{"compound": "Ir3AuBi8", "space_group": "#148", "method": "r2SCAN+rVV10", "mass density [g/cm^3]": 13.36, "decomposition energy ΔEd (compound minus competing phases) [meV/atom]": 58, "crystal binding energy relative to isolated atoms [eV/atom]": 3.91, "electronic DOS g(EF) [per eV per atom]": 0.62}
{"compound": "TiW3C4", "space_group": "#166", "method": "r2SCAN", "formation energy from the elements [eV/atom]": -0.33}
{"compound": "SrNdGaO4", "space_group": "P21/c", "method": "HSE06", "remark": "4f levels left out", "calculated energy band gap [eV]": 5.43}
{"compound": "Tl2WO4 (thallium tungstate)", "space_group": "#164", "method": "r2SCAN+rVV10", "formation energy from the elements [eV/atom]": -1.75, "measured": "Tl2WO4 (phase not stated): formation enthalpy -1159 kJ/mol (298 K)"}
{"compound": "Mo4N5", "space_group": "#186", "method": "r2SCAN", "atomic volume [Å3/atom]": 9.8}
{"compound": "Na6WO4(O2)2", "space_group": "#11", "method": "r2SCAN", "shear modulus μ [GPa]": 15, "elastic modulus [GPa]": 40}
{"compound": "Ti8Ru16Si8H", "space_group": "Imm2", "system": "no spin", "method": "r2SCAN", "mass density [g/cm^3]": 8.66, "crystal binding energy relative to isolated atoms [eV/atom]": 6.27, "electronic DOS g(EF) [per eV per atom]": 0.285}
{"compound": "TaNi2Pd", "space_group": "#129", "system": "neutral Ni vacancy (V(Ni))", "method": "r2SCAN", "total magnetic moment change ΔM upon vacancy formation [μ_B]": 0.00}